Calculations on monoclinic Cu₃Si₂GeP₆ (space group C2, no. 5) with SevenNet-l3i5 (machine-learned potential) yield a ΔEf of -0.14 eV atom⁻¹.

With DFT-PBEsol, we obtain for triclinic C₂₂H₂₅Br₂NO₂S₂Sn (space group P1̄, no. 2) (remark: doubtful: it includes the strain energy of another functional's geometry) a ΔEf of -0.09 eV atom⁻¹.

Calculations on monoclinic AgS₂O₅ (space group C2/c, no. 15) with r2SCAN+D3(BJ) yield a ΔEf of -0.98 eV atom⁻¹.

Calculations on Mn2Co3Ge (space group P-3m1) with SCAN (remark: doubtful: it includes the strain energy of another functional's geometry) yield a ΔEf of -0.30 eV atom⁻¹.